SiO2 on Si(001) under 1.5% biaxial tension, Si atom (bonded to 1 H at 1.60 Å and 3 Si at 2.33 to 2.35 Å; bonded to the added H; 7.3 Å into the Si from the interface) at interstitial H (charge +1; 8.2 Å into the Si from the interface) in a stack / HSE06 ΔSCF (remark: atoms' shifts narrowly missed their lab check; one small model of the interface; the frozen core made Si's shifts 12% too large in test molecules) / Si 2p BE shift vs. the same atom without the defect 1.08 eV